Calculated properties

compound & space group & theory & electronic density of states near the Fermi level (within about 0.4 eV) [states/eV per atom] \\
\hline
ScRu₂ & P6₃/mmc, hexagonal & DFT (PBEsol) & 1.024 \\